DFT-LDA predicts that the (100) surface of Al3PAs2 (I-4m2) (7.9 Å film) (remark: doubtful: it includes the strain energy of another functional's geometry) has a surface formation energy of 0.94 J m⁻².

DFT (PBEsol) predicts that a (110)-oriented surface of ScV$_2$ (I4/mmm) (film thickness 4.5 Å) has a surface formation energy of 1.84 J m⁻².

r²SCAN+rVV10 predicts that a Fe substitutional on Ni in RhCo$_3$Ni$_2$Al$_6$ (Fmmm) (on 1 of 4 sublattice sites) (remark: doubtful) has a D(E) averaged from about 0.4 eV below to about 0.4 eV above E$_F$ of 0.268 states/eV per atom, a spin polarization near E$_F$ of 20.70 %, a total spin moment m$_s$ of the cell of 3.144 Bohr magnetons and a largest local spin magnetic moment μ$_{spin}$ of 1.047 Bohr magnetons.

HSE06 hybrid DFT predicts that a (001)-oriented surface of Mg$_2$C$_3$ (Pnnm) (film thickness 5.6 Å) has an average nearest-neighbor distance of 1.643 Å, a film thickness (nucleus to nucleus) of 3.760 Å and a shortest interatomic distance d$_{min}$ of 1.315 Å.

PET-MAD-S 1.6 (machine-learned potential) gives a Ga substitutional on B in Ca$_2$IrB (R3m) (on 1 of 13 sublattice sites) an energy of substitution of -0.70 eV.

DFT (PBEsol) gives a (001)-oriented surface of huanzalaite (MgWO$_4$) (film thickness 4.9 Å) an average nearest-neighbor distance of 1.811 Å, a film thickness (nucleus to nucleus) of 4.199 Å and a shortest interatomic distance d$_{min}$ of 1.777 Å.

DFT (PBEsol) gives a Pb substitutional on Zn in chalcopyrite-type ZnGeP$_2$ (on 1 of 8 sublattice sites) an energy of substitution of 2.65 eV.

vdW-DF3-opt2 gives LaYO2Te (I4mm) a theoretical largest energy gap near the Fermi level of 1.682 eV and a theoretical energy gap between occupied and unoccupied states of 1.682 eV.